Computed values

- Ru (0001), bare, reaction Ru(tmm)(CO)3 → Ru(tmm)(CO)2* + CO* (Ru(tmm)(CO)3 = tricarbonyl(trimethylenemethane)ruthenium) at a full inhibitor layer of 1,2,4-triazole (bound by triazole → C2H3N3*; 3.8 per nm²), lateral cell area 1.57 nm², under 10 Pa of gas: transition-state theory on optB88-vdW//r2SCAN+rVV10 (remark: not checked against measurements; an unconfirmed saddle; the inhibitors move aside, over an unknown barrier; with estimated vibrations) Arrhenius activation energy of the surface reaction starting from the adsorbed state at 250 °C 0.93 eV, log k (base 10, k in s⁻¹) for the surface reaction from the adsorbed state at 250 °C 3.5, log10 of the backward rate constant (s⁻¹) at 250 °C 0.2, base-10 logarithm of the per-site forward rate in s⁻¹ at 250 °C, assuming no reverse reaction -3.4
- reaction Al(Cp)* → Al* + (Cp)* on Al-terminated RuAl(100): r2SCAN+rVV10//rev-vdW-DF2 (remark: this method puts whole depositions too far uphill) energy change of the surface reaction, each species adsorbed on its own -0.15 eV
- H_i near the a-Al<sub>2</sub>O<sub>3</sub>/a-In<sub>3</sub>GaZn<sub>2</sub>O<sub>8</sub> interface, depth 0.5 Å from interface 2 into amorphous Al<sub>2</sub>O<sub>3</sub>, bonded to 1 O (charge +1), to 1 In + 1 Zn (charge -1), E<sub>F</sub> at VBM(a-In<sub>3</sub>GaZn<sub>2</sub>O<sub>8</sub>), relative to gas-phase H<sub>2</sub> molecules: DFT (r2SCAN) (remark: one site in one model; its depth differs with its charge; not checked against measurements) formation energy (q = +1) -2.17 eV
- gas-phase dissociative electron attachment e⁻ + Hf(NMe2)2(NEtMe) → Hf(NMe2)(NEtMe) + NMe2⁻: B2GP-PLYP-D3(BJ)//ωB97X-D3(BJ) (remark: not checked against measurements) thermodynamic energy threshold E<sub>thr</sub> at 0 K 3.40 eV
- a-Ga-Zn-O (cation ratio Ga:Zn = 1:5), O atom (bonded to 1 Ga and 3 Zn; 2.97 Å from the defect) at an O vacancy (charge 0; the missing O was bonded to 4 Zn; nearest metals Zn at 1.5 Å, Zn at 1.7 Å, Zn at 2.0 Å, Zn at 2.1 Å and Zn at 2.8 Å): HSE06 on r2SCAN geometries (remark: such values missed their lab check; a learned potential made the glass; the sign means little, as η is near 1) NQCC C_Q for ¹⁷O 3.12 MHz
- SiH2Cl2 adsorbed on bare Ni(111), coverage 1.20 per nm², reacted: split into SiHCl (on Ni), H (on Ni) and Cl (on Ni), 1 Si-H and 1 Si-Cl bonds opened: r2SCAN+rVV10 shortest Cl(adsorbate)-Ni(surface) bond length 2.26 angstrom, shortest Si(adsorbate)-Ni(surface) bond length 2.15 angstrom, shortest H(adsorbate)-Ni(surface) bond length 1.54 angstrom
- Mo(110), with half a layer of O in threefold hollows (2×1), Ta atom (in C8H24N4Ta; bonded to 4 N, and to 2 O of the surface) of reacted Ta(NMe2)5 (split into C8H24N4Ta (on Mo and O) and C2H6N (on Mo)), coverage 0.89 per nm²: PBEsol ΔSCF on r2SCAN+rVV10 geometries (remark: not checked against measurements; other products may be lower; less sure for a transition metal in a compound) core-level Ta 4f7/2 binding-energy shift (relative to Ta bonded to 5 N in gaseous Ta(NMe2)5, after adding the adsorbate-free surface's work function) 1.06 eV
- amorphous In-Ga-Zn-O (In:Ga:Zn = 5:1:6), In atom (bonded to 6 O at 2.11 to 2.29 Å), defect-free, melt-quenched sample 2: HSE06 on r2SCAN geometries (remark: such values missed their lab check, which had only other elements; a learned potential made the glass) ¹¹⁵In NQCC (C_Q) -116 MHz
- gas-phase dissociative electron attachment e⁻ + VO(OMe)2 → VO(OMe) + OCH3⁻: CCSD(T)//ωB97X-D3(BJ) (remark: not checked against measurements; some of this molecule's thresholds have a large triples correction) thermodynamic energy threshold E<sub>thr</sub> at 0 K 3.12 eV
- hydroxylated monoclinic HfO2(-111), with 2.3 terminal OH and 2.3 bridging OH per nm², reaction (O)2HfCl2* + H2O → (O)2HfCl(OH)* + HCl (co-reactant's ligand exchange; following O-H* + HfCl4 → O-HfCl3* + HCl and then O-H* + O-HfCl3* → (O)2HfCl2* + HCl; the grafted Hf is bonded to two O of the surface), 1.31 nm² cell: r2SCAN+rVV10 (remark: the reference surface relaxed to a lower form; the saddle covers only part of the step) TS distance between the H and Cl atoms that become bonded 1.83 angstrom, TS distance between the Hf and O atoms that become bonded 2.14 angstrom, TS bond length of the O–H bond that is cleaved 1.03 angstrom, transition-state interatomic distance of the Hf–Cl bond broken in the reaction, smaller of two values 2.65 angstrom, TS bond length of the longer of the two Hf–Cl bonds that are cleaved 3.54 angstrom, lower limit of the transition-state imaginary frequency 61 cm⁻¹
- amorphous InGaZnO4 of low density (5.53 g/cm³), O atom (bonded to 1 In and 2 Ga; 3.51 Å from the defect) at an O vacancy (charge +2; the missing O was bonded to 2 In and 2 Ga; nearest metals In at 2.3 Å, Ga at 2.5 Å, In at 2.6 Å, Ga at 3.0 Å and Ga at 3.3 Å): DFT (r2SCAN) (remark: not checked against measurements; a learned potential made the glass; without the cell's charged background, about 0.2 eV higher per unit of positive charge; with the core hole its sign may differ) initial-state contribution to the O 1s binding energy shift from the average over O atoms in the defect-free film -0.26 eV, initial-state oxygen 1s core-electron binding energy minus that of the same atom without the defect -0.26 eV
- splitting of chemisorbed CH<sub>3</sub>CH into adsorbed CH<sub>2</sub>CH and a hydrogen adatom on Al-terminated Al<sub>3</sub>Ta(110): harmonic transition-state theory on r2SCAN+rVV10//rev-vdW-DF2 (remark: the same calculation in rev-vdW-DF2 missed its lab check on barriers) log10 of the rate constant of the forward reaction in s⁻¹ at 200 °C 0.9, log10 of the rate constant of the forward reaction in s⁻¹ at 300 °C 2.9, log10 of the rate constant of the forward reaction in s⁻¹ at 400 °C 4.4, log₁₀(k_−1/s⁻¹), reverse step, per site with θ = 1 for each reacting adsorbate, T = 300 °C 8.2
- otherwise H-covered Si(001)-2×1, with one Sn atom in the nearest like top site that isn't bonded to the site, reaction SiHCl3(g) → SiHCl2* + Cl* (dissociative adsorption) at the two atoms of one dimer (bare Si and bare Si), 2.36 nm² cell: transition-state theory on r2SCAN+rVV10 (remark: this method missed its lab check on barriers) log10 of the rate in s⁻¹ per unoccupied site for gas-phase reactant at 1 Torr crossing the barrier at 400 °C 2.1, log10 of the rate in s⁻¹ per unoccupied site for gas-phase reactant at 1 Torr crossing the barrier at 600 °C 1.9, log10 of the rate in s⁻¹ per unoccupied site for gas-phase reactant at 1 Torr crossing the barrier at 800 °C 1.9, log10 of the rate in s⁻¹ per unoccupied site for gas-phase reactant at 1 Torr crossing the barrier at 1000 °C 1.9, log10 k (s⁻¹) for barrier crossing from the adsorbed state, 400 °C 10.5, log10 k (s⁻¹) for barrier crossing from the adsorbed state, 600 °C 10.8
- ScCl<sub>3</sub>* dissociation to ScCl<sub>2</sub>* + Cl* on the Al<sub>3</sub>Sc(111) surface exposing both Al and Sc: RPBE//rev-vdW-DF2 (remark: this method puts whole depositions too far uphill) energy change of the surface reaction, each species adsorbed on its own 0.68 eV
- germanium dangling bond back-bonded to three oxygen atoms near the interface of GeO<sub>2</sub> with Ge(111), 5.9 Å into the amorphous GeO2 from interface 2, total charge 0, reaction: Ge• + H2 → Ge-H + H: r2SCAN + transition-state theory with a kT/h prefactor (remark: one path at one site in one model; not checked against measurements) common logarithm of the forward rate coefficient in s⁻¹, with zero-point correction, at 125 °C 0.4, common logarithm of the forward rate coefficient in s⁻¹, with zero-point correction, at 400 °C 5.8
- Cu<sub>2</sub>O(100) with 5.6 bridging OH/nm² (model of native copper oxide), reaction RuCp2 → Ru(C5H5)* + C5H5* (RuCp2 = bis(cyclopentadienyl)ruthenium), lateral cell area 1.43 nm², under 10 Pa of gas: transition-state theory on rev-vdW-DF2//r2SCAN+rVV10 (remark: this method missed its lab check on sticking probabilities; the product can fall back, so it assumes a further step that takes 1 s; with estimated vibrations) base-10 logarithm of the per-site net rate in s⁻¹ at 150 °C, assuming no competing reactions -36.0, base-10 logarithm of the per-site net rate in s⁻¹ at 250 °C, assuming no competing reactions -31.6, base-10 logarithm of the per-site net rate in s⁻¹ at 350 °C, assuming no competing reactions -28.6, base-10 logarithm of the per-site net rate in s⁻¹ at 450 °C, assuming no competing reactions -26.4
- CH4 adsorbed on Cu(111): detailed balance with unit sticking on rev-vdW-DF2 (remark: this method missed its lab check on binding energies) log₁₀ of the desorption rate coefficient in s⁻¹ at 200 °C 11.5, log₁₀ of the desorption rate coefficient in s⁻¹ at 300 °C 11.5, log₁₀ of the desorption rate coefficient in s⁻¹ at 400 °C 11.5
- the reaction Ta((CH3)3CN)(NH)* → Ta((CH3)3CN)N* + H* on N-terminated ε-TaN(10-11): harmonic transition-state theory on optB88-vdW//rev-vdW-DF2 (remark: the same calculation in rev-vdW-DF2 missed its lab check on barriers) log10 of the rate constant of the forward reaction in s⁻¹ at 200 °C 3.8, log10 of the rate constant of the forward reaction in s⁻¹ at 300 °C 5.3, log10 of the rate constant of the forward reaction in s⁻¹ at 400 °C 6.4, log₁₀(k_−1/s⁻¹), reverse step, per site with θ = 1 for each reacting adsorbate, T = 300 °C -0.9
- the second transition state in the aqueous cleavage of the Si-N bond of SiCl(OH)2-NHSiH3 (a cluster model of nitride with leftover Cl) by OH⁻, 3 further explicit waters, etchant at 1 mol/L, associative path; at this point: Si-N breaks and 2 H transfers: B3LYP-D4/C-PCM Si(central)–N(leaving) bond length 1.935 angstrom, imaginary frequency magnitude 719 cm⁻¹
- Au adatom defect in free-standing monolayer WS<sub>2</sub> (2H phase): r2SCAN+rVV10 (remark: not checked against measurements) E<sub>f</sub>(q = 0), μ_Au = μ(fcc Au) 2.85 eV
- unimolecular gas-phase decomposition of SbH<sub>2</sub>(SH) to SbH<sub>2</sub> + SH: r2SCAN-D4//ωB97X-D3(BJ) (remark: not checked against measurements) ΔE<sub>diss</sub>(0 K) 2.45 eV
- fluorinated α-Al2O3(0001), with 5.1 terminal F and 5.1 bridging F per nm², surface Al atom (bonded to 2 F and 2 O; 1.6 Å below the surface's top heavy atom; one of 7 alike): r2SCAN+rVV10 shortest Al-F bond distance 1.63 angstrom, longest Al–F bond length 1.87 angstrom, Al–O bond length 1.75 angstrom
- aqueous In(OH)<sub>2</sub>(H<sub>2</sub>O)-PH<sub>2</sub> + HF reaction (In–P cleavage, InP cluster model), 3 additional explicit waters, etchant concentration 1 mol/L, via initial coordination of the entering group to the metal: ωB97M-V/SMD//B3LYP-D4 (remark: this method missed its lab check; includes the metal's uptake of water; the metal may hold too few waters) Gibbs free energy of association of the separated reactants into the reactant complex at 25 °C -21.9 kJ/mol, Gibbs free energy of the first transition state (H transfer) relative to the separated reactants at 25 °C 49.9 kJ/mol, Gibbs energy of the first intermediate relative to the separated reactants (with the bond whole and no new group other than water on the metal, 25 °C) 9.1 kJ/mol, G<sub>rel</sub> of intermediate 2 after coordination of a new non-water ligand to the metal and before bond cleavage (25 °C, reference: separated reactants) -2.1 kJ/mol, Gibbs free energy change from the isolated reactants to transition state 3 (indium–phosphorus bond scission) at 25 °C 4.8 kJ/mol, ΔG(separated reactants → product complex) at 25 °C -0.6 kJ/mol
- one rhodium atom on free-standing monolayer 1H-MoTe<sub>2</sub> with one molybdenum vacancy: rev-vdW-DF2 on r2SCAN+rVV10 geometries (remark: the same calculation in r2SCAN+rVV10 missed its lab check) E<sub>sheet</sub> + E<sub>free</sub> atom − E<sub>sheet</sub>+atom at the most stable site 8.62 eV, transition-state energy for penetration relative to the free atom -4.55 eV, energy at the most stable site relative to an adatom on the pristine sheet -5.24 eV, energy relative to an adatom on the pristine sheet at the transition state for passing through -1.17 eV